First-principles data

According to HSEsol, tetragonal K₂SiBr₆ in I4/m, tetragonal has a reflectance at 589 nm of 9.280 %, a refractive index at 589 nm of 1.876, an extinction coefficient at 589 nm of 0.000, a refractive index at 193 nm of 2.413 and an extinction coefficient at 193 nm of 0.089.